O8ScTa2Y (space group P2, monoclinic), -1.6% equibiaxial strain in (001) by AM05 => direction-averaged hole mass mh (harmonic mean) 2.173 m0, strain energy per atom 4.684 meV per atom, avg. in-plane stress (+ = tension) -3.960 GPa
W2Se3S, sheet, +0.5% biaxial strain in its plane by DFT (PBEsol) (remark: doubtful) => E_vac − E_VBM 5.4 eV
NbO6Pb2Ti (space group P4/mmm, tetragonal), uniaxially strained by +1% along [110] by MACE-MPA-0 (machine-learned potential) => atomic volume 13 Å3/atom
Cd5SSe4 (space group R3m, rhombohedral), +1% equibiaxial strain in (001) by DFT (PBE) => CBM effective mass 0.07 m0
CsNa2 (space group P63/mmc, hexagonal) by DFT-LDA => density of states within about 0.4 eV of the Fermi energy 0.594 states/eV per atom
beta-Ge3N4 by DFT (PBEsol) => atomic volume 12 Å3/atom
Be3CdSSe3 (space group R3m, rhombohedral) by DFT (PBEsol) => CBM effective mass 0.82 m0
Se (space group Pm-3m, cubic), initial space group R-3m by PBE+D3(BJ) => bulk modulus K 79 GPa; vs expt.: Se (hexagonal, P3121): bulk modulus = 9.1 GPa (298 K)